Simulation summary

An In atom (bonded to 6 O; 3.87 Å from the defect) (the higher in shift of 2 such) at an O vacancy with one H 5.5 Å away (charge +1; as H on metal; the missing O was bonded to 1 In and 2 Ga; the metals nearest to the vacant site are Ga at 1.8 Å, Ga at 2.1 Å, In at 2.3 Å, Ga at 2.8 Å and Ga at 3.3 Å) in amorphous In-Ga-Zn-O (In:Ga:Zn = 2:3:1) was studied in DFT (r2SCAN) (remark: not checked against measurements; a learned potential made the glass; without the cell's charged background, about 0.2 eV higher per unit of positive charge; with the core hole its sign may differ), where its initial-state ΔBE(In 1s) vs. the In mean in the defect-free film equals 0.56 eV and its initial-state In 1s core-level binding energy shift relative to the same atom in the defect-free structure equals 0.25 eV.